Simulation summary

A free-standing 0.57 nm thick (001) film of TaP [I41md] (4 atomic layers, unlike faces with the top one Ta-terminated, with 9 Cl atoms/nm² adsorbed in an ordered layer on the top face) was studied in PBEsol + non-self-consistent spin-orbit coupling on rescaled r2SCAN geometries, where its density of states at the Fermi level (per atom of the conductor) equals 0.644 states/(eV atom).